Calculated properties

[HISS] interstitial H near the interfaces of SiO2 on 4H-SiC(0001) and (000-1), 4.1 Å into the amorphous SiO2 from interface 2, the C face, (000-1), of 4H-SiC against SiO2, bonded to 1 O at charge +1, bonded to 1 Si at charge -1 (remark: one site in one model; a metastable level in HSE06; the same calculation in HSE06 missed its lab check): +1/0 trap level above the valence band edge of 4H-SiC = 3.36 eV, 0/-1 trap level above the valence band edge of 4H-SiC = 2.61 eV